Calculated properties

cubic Tl2BiSb [#225] | G0W0@r2SCAN | lifetime of electrons at 2 eV by G0W0: 6.4 fs | inelastic mean free path of electrons at 2 eV by G0W0: 5.4 nm | inelastic mean free path of electrons at 5 eV by G0W0: 1.7 nm | lifetime of holes at 2 eV by G0W0: 4.3 fs | inelastic mean free path of holes at 2 eV by G0W0: 3.7 nm
tetragonal Sc3Pt4Zn [#123] | G0W0@r2SCAN | lifetime of electrons at 2 eV by G0W0: 6.5 fs | inelastic mean free path of electrons at 2 eV by G0W0: 1.4 nm | inelastic mean free path of electrons at 5 eV by G0W0: 0.6 nm | lifetime of holes at 2 eV by G0W0: 7.7 fs | inelastic mean free path of holes at 2 eV by G0W0: 4.6 nm
PtSi2 [P4/mmm] | G0W0@r2SCAN | lifetime of electrons at 2 eV by G0W0: 8.3 fs | inelastic mean free path of electrons at 2 eV by G0W0: 8.3 nm | inelastic mean free path of electrons at 5 eV by G0W0: 2.3 nm | lifetime of holes at 2 eV by G0W0: 14.6 fs | inelastic mean free path of holes at 2 eV by G0W0: 7.1 nm
WC-type hafnium monosulfide [#187] | G0W0@r2SCAN | lifetime of electrons at 2 eV by G0W0: 14.0 fs | inelastic mean free path of electrons at 2 eV by G0W0: 8.9 nm | inelastic mean free path of electrons at 5 eV by G0W0: 1.1 nm | lifetime of holes at 2 eV by G0W0: 11.2 fs | inelastic mean free path of holes at 2 eV by G0W0: 4.8 nm
orthorhombic Bi2Sb [#74], start: r²SCAN | G0W0@r2SCAN | lifetime of electrons at 2 eV by G0W0: 11.3 fs | inelastic mean free path of electrons at 2 eV by G0W0: 14.6 nm | lifetime of holes at 2 eV by G0W0: 16.6 fs | inelastic mean free path of holes at 2 eV by G0W0: 12.3 nm | inelastic mean free path of electrons at 5 eV by G0W0: 2.0 nm
Cu3In [Pm-3m] | G0W0@r2SCAN | lifetime of electrons at 2 eV by G0W0: 16.5 fs | inelastic mean free path of electrons at 2 eV by G0W0: 17.7 nm | inelastic mean free path of electrons at 5 eV by G0W0: 4.8 nm | lifetime of holes at 2 eV by G0W0: 26.6 fs | inelastic mean free path of holes at 2 eV by G0W0: 8.5 nm
tetragonal palladium silicide [#139] | G0W0@r2SCAN | lifetime of electrons at 2 eV by G0W0: 7.7 fs | inelastic mean free path of electrons at 2 eV by G0W0: 9.0 nm | inelastic mean free path of electrons at 5 eV by G0W0: 1.8 nm | lifetime of holes at 2 eV by G0W0: 14.1 fs | inelastic mean free path of holes at 2 eV by G0W0: 7.8 nm
rhombohedral Sn2SbAs2 [#166] | G0W0@r2SCAN | lifetime of electrons at 2 eV by G0W0: 7.8 fs | inelastic mean free path of electrons at 2 eV by G0W0: 10.4 nm | inelastic mean free path of electrons at 5 eV by G0W0: 2.1 nm | lifetime of holes at 2 eV by G0W0: 11.2 fs | inelastic mean free path of holes at 2 eV by G0W0: 10.1 nm